First-principles data

crystal	system	theory	remark	result
H-decorated O vacancy near the interface of amorphous La₂O₃ on amorphous SiO₂	in the amorphous La₂O₃, 6.1 Å away from interface 1	r²SCAN	one site in one model; a metastable level in HSE06; the passivant doesn't stay bonded at the defect; its depth differs with its charge; the same calculation in HSE06 missed its lab check	thermodynamic transition level ε(+3/+2) relative to the valence band maximum of amorphous La₂O₃ 2.69 eV
oxygen vacancy near the a-La₂O₃/a-HfO₂ interface	distance to interface 1 = 1.2 Å, in a-La₂O₃, nearest neighbors 1 × Hf, 3 × La	r²SCAN	one site in one model; the glass itself may hold the carrier; the same calculation in HSE06 missed its lab check	thermodynamic transition level ε(+1/0) relative to the valence band maximum of amorphous La₂O₃ 2.99 eV; thermodynamic transition level ε(0/-1) relative to the valence band maximum of amorphous La₂O₃ 3.60 eV